## SrMnNiGe2(100) [I-4m2], 4.1 Å film
HSE12s results
electronic DOS in a window of about ±0.2 eV centered on the Fermi energy: 0.273 states/eV per atom
electron spin polarization in an energy window around EF: 99.63 %
largest on-site spin moment: 4.313 μB

## In6Sn [R-3]
DFT-PBEsol results
electronic DOS in a window of about ±0.2 eV centered on the Fermi energy: 0.459 states/eV per atom
Voigt–Reuss–Hill shear modulus: 6.13 GPa
Young's modulus (Voigt–Reuss–Hill average): 17.59 GPa
elastic tensor component C11: 56.78 GPa
elastic tensor component C12: 41.17 GPa
elastic tensor component C13: 33.62 GPa

## Hf3PtAl3Ge2 [P-62m]
HSE12s results
electronic DOS in a window of about ±0.2 eV centered on the Fermi energy: 0.512 states/eV per atom

## Mg3IrCu(100) [Cmcm], 8.9 Å film
DFT-r2SCAN results
remark: doubtful
electronic DOS in a window of about ±0.2 eV centered on the Fermi energy: 0.443 states/eV per atom

## Pt5Ni4 [I4/mmm]
DFT-PBEsol results
electronic DOS in a window of about ±0.2 eV centered on the Fermi energy: 1.606 states/eV per atom
electron spin polarization in an energy window around EF: -47.51 %
Voigt–Reuss–Hill shear modulus: 91.61 GPa
Young's modulus (Voigt–Reuss–Hill average): 245.2 GPa
elastic tensor component C11: 396.3 GPa
elastic tensor component C12: 169.2 GPa

## Fe2Co [P-3m1]
DFT-HSE06 results
electronic DOS in a window of about ±0.2 eV centered on the Fermi energy: 0.263 states/eV per atom
electron spin polarization in an energy window around EF: -26.59 %
largest on-site spin moment: 3.115 μB

## Ta2WC3(001) [I4/mmm], 13.2 Å film
TM results
electronic DOS in a window of about ±0.2 eV centered on the Fermi energy: 0.404 states/eV per atom

## CoCu5Sn6(11-20) [R-3], 7.0 Å film
DFT (LDA) results
electronic DOS in a window of about ±0.2 eV centered on the Fermi energy: 0.612 states/eV per atom

## Mo2GaB [P63/mmc]
DFT-PBEsol results
electronic DOS in a window of about ±0.2 eV centered on the Fermi energy: 0.546 states/eV per atom
Voigt–Reuss–Hill shear modulus: 106.1 GPa
Young's modulus (Voigt–Reuss–Hill average): 272.0 GPa
elastic tensor component C11: 326.4 GPa
elastic tensor component C12: 110.1 GPa
elastic tensor component C13: 181.4 GPa

## CeAgAs2(100) [P4/nmm], 4.0 Å film
DFT-PBEsol results
electronic DOS in a window of about ±0.2 eV centered on the Fermi energy: 1.745 states/eV per atom
electron spin polarization in an energy window around EF: 89.52 %
largest on-site spin moment: 0.601 μB

## CaZn2GaSi, (100) slab, about 8 Å thick (on the ordered crystal's own axes), with Ba for the outermost Ca
DFT-PBEsol results
electronic DOS in a window of about ±0.2 eV centered on the Fermi energy: 0.346 states/eV per atom

## Sc2AsTe(10-10) [R-3m], 11.3 Å film
DFT-HSE06 results
electronic DOS in a window of about ±0.2 eV centered on the Fermi energy: 0.357 states/eV per atom

## MgTi4Rh5(110) [P4/mmm], 8.8 Å film
DFT-r2SCAN results
electronic DOS in a window of about ±0.2 eV centered on the Fermi energy: 0.514 states/eV per atom

## Mg2GaAl2 [P2/m]
rMS-RPBEl results
electronic DOS in a window of about ±0.2 eV centered on the Fermi energy: 0.384 states/eV per atom

## MnPt3(0001) [P63/mmc], 6.7 Å film
DFT-r2SCAN results
electronic DOS in a window of about ±0.2 eV centered on the Fermi energy: 0.845 states/eV per atom
largest on-site spin moment: 4.246 μB

## La3Bi2Se, (10-10) slab, about 12 Å thick (on the ordered crystal's own axes), with Sb for the outermost Bi
DFT-HSE06 results
electronic DOS in a window of about ±0.2 eV centered on the Fermi energy: 0.432 states/eV per atom

## NbRhAu [I4mm]
r2SCAN+SOC results
electronic DOS in a window of about ±0.2 eV centered on the Fermi energy: 0.591 states/eV per atom
average Fermi velocity: 3.706 10⁵ m/s

## GaGeSb(10-11) [R-3m], 14.5 Å film
DFT-PBEsol results
electronic DOS in a window of about ±0.2 eV centered on the Fermi energy: 0.299 states/eV per atom

## AuNi3Sn3 [Cm], (010) surface, 8.0 Å film
r2SCAN+rVV10 results
electronic DOS in a window of about ±0.2 eV centered on the Fermi energy: 0.603 states/eV per atom

## Ta4SnC2P, (11-20) slab, about 8 Å thick (on the ordered crystal's own axes), with Al for the outermost Sn
optB88-vdW results
electronic DOS in a window of about ±0.2 eV centered on the Fermi energy: 0.615 states/eV per atom

## α-NbPt3
DFT-HSE06 results
electronic DOS in a window of about ±0.2 eV centered on the Fermi energy: 0.429 states/eV per atom

## Ta2Nb(100) [I4/mmm], 9.8 Å film
DFT-HSE06 results
electronic DOS in a window of about ±0.2 eV centered on the Fermi energy: 0.652 states/eV per atom

## BaRh2B2 [I4/mmm]
DFT-PBEsol results
electronic DOS in a window of about ±0.2 eV centered on the Fermi energy: 0.255 states/eV per atom

## Rh4Pt5Zn(110) [P4/mmm], 5.8 Å film
DFT-r2SCAN results
electronic DOS in a window of about ±0.2 eV centered on the Fermi energy: 1.475 states/eV per atom